Computed values

Within ωB97X-D3(BJ), the gas-phase abstraction Co(tmeda)Cl2 + CH3 → Co(tmeda)Cl + CH3Cl (tmeda: tetramethylethylenediamine) is found to have a Co-Cl distance (reacting bond in the first reactant) of 2.21 Å, a Co-Cl Mayer bond order (reacting bond in the first reactant) of 0.85 and a Hirshfeld charge on the Co in the first reactant of 0.26 e. Within ωB97X-D3(BJ), the vapor-phase conversion of CoCl2 and BH3 into CoHCl and BH2Cl by exchange of ligands is found to have a Co-Cl distance (reacting bond in the first reactant) of 2.09 Å, a Co-Cl Mayer bond order (reacting bond in the first reactant) of 1.13, a Hirshfeld charge on the Co in the first reactant of 0.44 e, a B-H distance (reacting bond in the second reactant) of 1.20 Å, a B-H Mayer bond order (reacting bond in the second reactant) of 0.98 and a Hirshfeld charge on the B in the second reactant of 0.18 e. Within ωB97X-D3(BJ), gaseous CoCl2(C2H4)⁺ (quintet, cation of: dichloro(ethylene)cobalt) (remark: a ground state's spin is unsure) is found to have a Co-Cl distance (center to ligand) of 2.041 Å, a shortest Co-C distance (center to ligand) of 2.340 Å, a longest Co-C distance (center to ligand) of 2.352 Å, a C2H4-Co-Cl angle of 110 degrees and a Cl-Co-Cl angle of 140 degrees. Within ωB97X-D3(BJ), the encounter complex in the gas-phase protolytic reaction of CoCl2 with HI yielding CoClI and HCl (spin quartet) is found to have a Co-Cl distance (bond that the reaction breaks) of 2.15 Å, a Co-Cl Mayer bond order (bond that the reaction breaks) of 0.98, a H-I distance (bond that the reaction breaks) of 1.61 Å, a H-I Mayer bond order (bond that the reaction breaks) of 0.96, a Co-I distance (bond that the reaction forms) of 2.71 Å and a Co-I Mayer bond order (bond that the reaction forms) of 0.45.